MgZn7Sc4Ti8Ta4O40 [P2] | r2SCAN meta-GGA | D_calc 5.18 g/cm3 | energy relative to competing phases 41 meV atom⁻¹ | cohesive energy Ec 6.27 eV atom⁻¹
Zn2NCl [#164] | r²SCAN+D4 | elastic shear modulus 22 GPa | modulus of elasticity 56 GPa
Sc5Te4Se4 [#12] | r²SCAN+rVV10 | incompressibility 42 GPa
YTi36Si17N18 [#187] | r2SCAN meta-GGA | D_calc 4.72 g/cm3 | cohesive energy Ec 5.98 eV atom⁻¹ | DOS at EF 0.388 per eV per atom